HSE06 run on LaAu, (001)-oriented film, about 9 Å thick, with silicon in place of the outermost gold finished: work function = 2.80 eV